Simulation summary

Calculations on hexagonal CsMnI3 (space group P6_3/mmc) with PBEsol+DMFT at 600 K yield a magnetic-ion contribution to the states at the poorer edge of that gap of 28 %.
With PBEsol+DMFT at 600 K, we obtain for tetragonal Ba2CoRuO6 (space group I4/mmm) (double counting: following, kelvin: 600) a magnetic-ion contribution to the states at the poorer edge of that gap of 38 %.
With PBEsol+DMFT at 600 K, we obtain for RbNiO2 (space group C2/m) (double counting: following, kelvin: 600) a magnetic-ion contribution to the states at the poorer edge of that gap of 44 %.
Calculations on ZnCr2Se4 (space group P63mc) (double counting: following, kelvin: 600) with PBEsol+DMFT at 600 K yield a magnetic-ion contribution to the states at the poorer edge of that gap of 44 %.
Calculations on alpha-Sr2CrO4 (double counting: following, kelvin: 600) with PBEsol+DMFT at 600 K yield a magnetic-ion contribution to the states at the poorer edge of that gap of 0.0 %.
Calculations on trigonal Na3CrCl6 (space group P-31c) with PBEsol+DMFT at 600 K yield a magnetic-ion contribution to the states at the poorer edge of that gap of 68 %.
Calculations on cubic Ba2MnTcO6 (space group Fm-3m) (double counting: following, kelvin: 600) with PBEsol+DMFT at 600 K yield a magnetic-ion contribution to the states at the poorer edge of that gap of 0.0 %.
With PBEsol+DMFT at 600 K, we obtain for NiPCl8 (space group F-43m) (double counting: following, kelvin: 600) a magnetic-ion contribution to the states at the poorer edge of that gap of 8 %.
Calculations on tetragonal Ba2Mn3Sb2O2 (space group I4/mmm) (double counting: following, kelvin: 600) with PBEsol+DMFT at 600 K yield a magnetic-ion contribution to the states at the poorer edge of that gap of 40 %.
Calculations on orthorhombic Cs2MnCl5 (space group Pnma) (double counting: following, kelvin: 600) with PBEsol+DMFT at 600 K yield a magnetic-ion contribution to the states at the poorer edge of that gap of 41 %.
With PBEsol+DMFT at 600 K, we obtain for trigonal Li2TcBr6 (space group P-31m) (double counting: following, kelvin: 600) a magnetic-ion contribution to the states at the poorer edge of that gap of 42 %.
Calculations on monoclinic Na3Ni2AlO6 (space group C2) with PBEsol+DMFT at 600 K yield a magnetic-ion contribution to the states at the poorer edge of that gap of 1 %.
With PBEsol+DMFT at 600 K, we obtain for Na2MgFeO4 (space group P2/c) (double counting: following, kelvin: 600) a magnetic-ion contribution to the states at the poorer edge of that gap of 42 %.
With PBEsol+DMFT at 600 K, we obtain for hexagonal K6TiTe4 (space group P6_3mc) (double counting: following, kelvin: 600) a magnetic-ion contribution to the states at the poorer edge of that gap of 63 %.
With PBEsol+DMFT at 600 K, we obtain for FeNbV2O8 (space group Imm2) (double counting: following, kelvin: 600) a magnetic-ion contribution to the states at the poorer edge of that gap of 76 %.
With PBEsol+DMFT at 600 K, we obtain for orthorhombic FeO (space group Immm) (double counting: following, kelvin: 600) a magnetic-ion contribution to the states at the poorer edge of that gap of 0.0 %.